Calculated properties

According to r2SCAN, ZnSe (space group Fm-3m) has a mean net atomic charge of Zn from Bader analysis of 0.91 e and a mean net atomic charge of Se from Bader analysis of -0.91 e.